First-principles data

Within r2SCAN, cubic W (space group Im-3m, cubic) (tensile loading in the [221] direction, uniaxial stress state) is found to have a tensile stress (true) at 1% extension of 4.02 GPa, a tensile stress (true) at 2.5% extension of 9.36 GPa, a tensile stress (true) at 5% extension of 16.9 GPa, a tensile stress (true) at 7.5% extension of 23.1 GPa, a tensile stress (true) at 10% extension of 27.3 GPa and a tensile stress (true) at 12.5% extension of 31.4 GPa.

cubic Cu (space group Fm-3m, cubic) (tensile loading in the [100] direction, uniaxial stress state) was studied in PBEsol (remark: past the first instability in r2SCAN), where its tensile stress (true) at 40% extension equals 29.2 GPa, its tensile stress (true) at 42.5% extension equals 28.9 GPa and its tensile stress (true) at 45% extension equals 28.4 GPa.

Within PBEsol, SiC (space group P63mc) (4H polytype, in uniaxial strain normal to (10-10), lateral lattice held) is found to have a tensile stress (true) at 1.2% extension of 5.81 GPa, a tensile stress (true) at 3% extension of 14.0 GPa, a tensile stress (true) at 6% extension of 26.2 GPa, a tensile stress (true) at 9% extension of 36.4 GPa, a tensile stress (true) at 12% extension of 44.3 GPa and a tensile stress (true) at 15% extension of 49.7 GPa.

WSi2 (space group I4/mmm) (C11b structure, under a constant hydrostatic tension of 2 GPa, in tension along [001], other stresses relaxed, stress and strain counted from the hydrostatic state) was studied in r2SCAN, where its tensile stress (true) at 1% extension equals 5.16 GPa, its tensile stress (true) at 2.5% extension equals 12.1 GPa, its tensile stress (true) at 5% extension equals 21.4 GPa and its tensile stress (true) at 7.5% extension equals 28.2 GPa.

An ordered alloy with Sc on 1 of 8 Ga sites in GaAs (space group F-43m) (neutral Ga7ScAs8 cell of symmetry F-43m, in tension along [111], other stresses relaxed) was studied in r2SCAN, where its tensile stress (true) at 1% extension equals 1.08 GPa, its tensile stress (true) at 2.5% extension equals 2.67 GPa, its tensile stress (true) at 5% extension equals 5.18 GPa, its tensile stress (true) at 7.5% extension equals 7.43 GPa, its tensile stress (true) at 10% extension equals 9.26 GPa and its tensile stress (true) at 12.5% extension equals 10.5 GPa.

Within PBEsol, hexagonal tantalum nitride (TaN) (space group P-6m2, hexagonal) (WC-type, [2-1-10] tension under a constant hydrostatic pressure of 8 GPa, other stress components relaxed, stress and strain relative to the hydrostatic state) is found to have a tensile stress (true) at 26.2% extension of 66.0 GPa and a tensile stress (true) at 27.5% extension of 60.5 GPa.

Within PBEsol, Al (space group Fm-3m) (in tension along [210], other stresses relaxed) is found to have a tensile stress (true) at 1% extension of 0.79 GPa, a tensile stress (true) at 2.5% extension of 1.88 GPa, a tensile stress (true) at 5% extension of 3.47 GPa, a tensile stress (true) at 7.5% extension of 4.58 GPa, a tensile stress (true) at 10% extension of 5.24 GPa and a tensile stress (true) at 12.5% extension of 5.51 GPa.

cubic Ir (space group Fm-3m, cubic) (under uniaxial strain perpendicular to (100), in-plane lattice parameters fixed) was studied in r2SCAN, where its tensile stress (true) at 1.2% extension equals 7.33 GPa, its tensile stress (true) at 3% extension equals 17.3 GPa, its tensile stress (true) at 6% extension equals 31.3 GPa and its tensile stress (true) at 9% extension equals 42.0 GPa.

An ordered alloy with germanium at a site fraction x = 1/8 on the aluminum sublattice of aluminum nitride (AlN) (space group P6<sub>3</sub>mc, hexagonal) (wurtzite phase, neutral Al<sub>7</sub>GeN<sub>8</sub> cell with P3m1 symmetry, under uniaxial tensile stress in the [0001] direction) was studied in r2SCAN (remark: run without spin, though a magnetic state lies lower at the highest stress), where its tensile stress (true) at 13.8% extension equals 31.1 GPa, its tensile stress (true) at 14.4% extension equals 30.9 GPa and its tensile stress (true) at 14.7% extension equals 26.7 GPa.

Within r2SCAN, trigonal SiO<sub>2</sub> (space group P3<sub>1</sub>21, trigonal) (α-quartz structure, uniaxial tension along [10-10], all other stress components relaxed) is found to have a tensile stress (true) at 27.5% extension of 43.3 GPa, a tensile stress (true) at 30% extension of 48.2 GPa, a tensile stress (true) at 32.5% extension of 52.9 GPa, a tensile stress (true) at 35% extension of 57.3 GPa, a tensile stress (true) at 37.5% extension of 61.5 GPa and a tensile stress (true) at 40% extension of 65.2 GPa.

hexagonal Ru (space group P6<sub>3</sub>/mmc, hexagonal) (uniaxial tension along [0001] superimposed on a constant hydrostatic pressure of 8 GPa, other stress components relaxed, stress and strain relative to the hydrostatic state) was studied in RPBE (remark: past the first instability in r2SCAN), where its tensile stress (true) at 10% extension equals 43.2 GPa, its tensile stress (true) at 12.5% extension equals 48.9 GPa, its tensile stress (true) at 15% extension equals 52.0 GPa, its tensile stress (true) at 17.5% extension equals 52.8 GPa, its tensile stress (true) at 20% extension equals 52.6 GPa and its tensile stress (true) at 22.5% extension equals 52.0 GPa.

cubic Si (space group Fd-3m, cubic) (under uniaxial strain perpendicular to (100), in-plane lattice parameters fixed) was studied in PBEsol, where its tensile stress (true) at 36% extension equals 26.3 GPa.

monoclinic gallium oxide (Ga<sub>2</sub>O<sub>3</sub>) (space group C2/m, monoclinic) (β-Ga₂O₃ prototype, setting b < c < a, β = 104°, tensile axis ∥ [001], other σ<sub>ij</sub> = 0) was studied in RPBE, where its tensile stress (true) at 1% extension equals 2.03 GPa, its tensile stress (true) at 2.5% extension equals 4.99 GPa, its tensile stress (true) at 5% extension equals 9.47 GPa, its tensile stress (true) at 7.5% extension equals 13.5 GPa, its tensile stress (true) at 8.8% extension equals 15.1 GPa and its tensile stress (true) at 10% extension equals 16.6 GPa.

Within PBEsol, an ordered alloy with silicon at a site fraction x = 1/2 on the germanium sublattice of Ge (space group Fd-3m, cubic) (cell formula GeSi, SG F-43m, charge 0, tensile axis [111], other σ<sub>ij</sub> = 0) is found to have a tensile stress (true) at 1% extension of 1.61 GPa, a tensile stress (true) at 2.5% extension of 3.95 GPa, a tensile stress (true) at 5% extension of 7.56 GPa, a tensile stress (true) at 7.5% extension of 10.7 GPa, a tensile stress (true) at 10% extension of 13.2 GPa and a tensile stress (true) at 12.5% extension of 15.2 GPa.

Within PBEsol, rhombohedral aluminum oxide (Al<sub>2</sub>O<sub>3</sub>) (space group R-3c, rhombohedral) (corundum lattice, stretched along [2-1-10] with full lateral and shear relaxation) (remark: past the first instability in r2SCAN) is found to have a tensile stress (true) at 15% extension of 39.3 GPa and a tensile stress (true) at 17.5% extension of 38.6 GPa.

Within r2SCAN, hexagonal gallium nitride (GaN) (space group P6<sub>3</sub>mc, hexagonal) (wurtzite, uniaxial strain perpendicular to the (0001) plane, in-plane lattice parameters fixed) is found to have a tensile stress (true) at 1.2% extension of 4.73 GPa, a tensile stress (true) at 3% extension of 11.5 GPa, a tensile stress (true) at 6% extension of 21.2 GPa, a tensile stress (true) at 9% extension of 28.7 GPa, a tensile stress (true) at 12% extension of 33.1 GPa and a tensile stress (true) at 13% extension of 33.4 GPa.